Calculated properties

We ran r²SCAN on Ga₂AgLi (space group P2/m, no. 10) and found that its mean distance from the Ag site to its 12 nearest neighbours is 2.843 Å. When Al₃Ag₅ (space group C2, no. 5) is calculated with LDA, the mean distance from the Ag site to its 12 nearest neighbours is 2.814 Å.